- Al1 N3 Sc2 (space group Immm): HSE06 calculated bandgap 1.6 eV
- NaTl-type lithium aluminide, +3% uniaxial strain along [001]: PBE+D3(BJ) lowest optical phonon frequency at Γ (imaginary shown as negative) 274.8 1/cm
- AuCu2 (space group P-3m1), -1% uniaxial strain along [0001]: EAM (force field) strain energy 0.915 meV per atom, uniaxial stress (tension positive) -2.226 GPa
- As1 Br4 Li1 (space group C2/m): PBE+D3 electron effective mass m* 0.54 m_0